Compound; Symmetry; Method; Average DOS within approximately ±0.4 eV of the Fermi level [states/eV per atom]
Pt2Si3; P63/mmc; HISS; 0.195